First-principles data

[DFT-LDA] Ti2ZnAl [I4/mmm]: density of states within about 0.2 eV of the Fermi level = 0.896 states/eV per atom, mean Fermi velocity = 3.413 10⁵ m/s
[SCAN] tetragonal NiMg [No. 123]: density of states within about 0.2 eV of the Fermi level = 0.341 states/eV per atom, mean Fermi velocity = 6.130 10⁵ m/s
[GAM] rhombohedral GaNiIrBa [No. 160]: density of states within about 0.2 eV of the Fermi level = 0.844 states/eV per atom, mean Fermi velocity = 2.691 10⁵ m/s
[M06-SX] trigonal Al3Pt [No. 164], fixed CuAl3 cell: density of states within about 0.2 eV of the Fermi level = 0.270 states/eV per atom, mean Fermi velocity = 10.57 10⁵ m/s
[SCAN+rVV10] orthorhombic Ta2ZrC2 [No. 71]: density of states within about 0.2 eV of the Fermi level = 0.294 states/eV per atom
[r²SCAN+rVV10+SOC] trigonal Au2LaSrP2 [No. 164], [11-20] axis strained by -3.6%, remaining dimensions unchanged: density of states within about 0.2 eV of the Fermi level = 0.326 states/eV per atom, energy relative to the unstrained cell = 17.41 meV/atom, uniaxial stress, positive in tension = -7.250 GPa
[HSEsol] rhombohedral InZr2N [No. 160]: density of states within about 0.2 eV of the Fermi level = 0.338 states/eV per atom, mean Fermi velocity = 5.094 10⁵ m/s
[HSEsol+SOC] orthorhombic PdPtRhY [No. 47]: density of states within about 0.2 eV of the Fermi level = 0.796 states/eV per atom, mean Fermi velocity = 4.153 10⁵ m/s
[DFT-LDA] Hf5Cu [P4/mmm]: density of states within about 0.2 eV of the Fermi level = 1.150 states/eV per atom
[MS0] tetragonal NiNbV2 [No. 123]: density of states within about 0.2 eV of the Fermi level = 1.364 states/eV per atom, mean Fermi velocity = 2.453 10⁵ m/s
[OFR2] rutile iridium(IV) oxide, ε_[100] = +2%, uniaxial: density of states within about 0.2 eV of the Fermi level = 0.503 states/eV per atom, energy relative to the unstrained cell = 1.145 meV/atom, uniaxial stress, positive in tension = 1.798 GPa
[DFT-LDA] rhombohedral YLaSeS [No. 160]: density of states within about 0.2 eV of the Fermi level = 0.445 states/eV per atom, mean Fermi velocity = 5.240 10⁵ m/s
[AM05] YHf2N3 [P-3m1]: density of states within about 0.2 eV of the Fermi level = 0.250 states/eV per atom
[HSE06 hybrid DFT] orthorhombic InCuAg2 [No. 47]: density of states within about 0.2 eV of the Fermi level = 0.229 states/eV per atom, mean Fermi velocity = 13.88 10⁵ m/s
[WC] cubic AgPd4Sr [No. 216]: density of states within about 0.2 eV of the Fermi level = 0.661 states/eV per atom
[optB88-vdW] rhombohedral CuCoSr2 [No. 160]: density of states within about 0.2 eV of the Fermi level = 0.841 states/eV per atom, mean Fermi velocity = 2.211 10⁵ m/s, spin polarisation near the Fermi level = -31.88 %, largest spin moment on one atom = 0.465 μB